Computed values

[ωB97M-V//ωB97X-D3(BJ)] gaseous RhCp(OH2), name: aqua(cyclopentadienyl)rhodium: Rh 5s weight in the excess-electron MO of the fragmented anion = 82 %, contribution from outside the free atoms' occupied shells to the added electron's orbital in the fragmented anion = 11 %, spatial extent (rms radius) of the excess-electron orbital in the fragmented anion = 2.4 Å